Simulation summary

| crystal | space group | theory | mean bond length between the Cr site and its 6 nearest neighbours [Å] |
|---|---|---|---|
| monoclinic CrFe2I6 | C2/m | r2SCAN+rVV10 | 2.867 |